Simulation summary

HSE predicts that Rb2CaYbBi2 [P-4m2] has a calculated lowest direct bandgap of 1.42 eV, a calculated SOC-corrected band gap of 0.84 eV and a calculated direct gap Eg,dir with spin-orbit coupling included of 0.87 eV.

HSE predicts that trigonal Sr3Cu2Zn2As4 [P-3m1] has a calculated lowest direct bandgap of 0.51 eV, a calculated SOC-corrected band gap of 0.45 eV and a calculated direct gap Eg,dir with spin-orbit coupling included of 0.45 eV.

HSE gives rhombohedral CsReCl6 [R-3] a calculated lowest direct bandgap of 0.79 eV.

HSE gives monoclinic RbNa2GeF8 [P2/m] a calculated lowest direct bandgap of 4.39 eV.

HSE gives Rb3NaCe3S8 [R-3m] a calculated lowest direct bandgap of 2.05 eV, a calculated SOC-corrected band gap of 1.88 eV and a calculated direct gap Eg,dir with spin-orbit coupling included of 1.94 eV.

HSE gives rhombohedral LaIBrF [R3m] a calculated lowest direct bandgap of 4.04 eV, a calculated SOC-corrected band gap of 3.64 eV and a calculated direct gap Eg,dir with spin-orbit coupling included of 3.69 eV.

r²SCAN gives Pb2LaSbO6 [R-3] a calculated lowest direct bandgap of 3.34 eV and a calculated SOC-corrected band gap of 3.11 eV.

HSE gives cubic Cs2ReI6 [Fm-3m] a calculated lowest direct bandgap of 2.05 eV.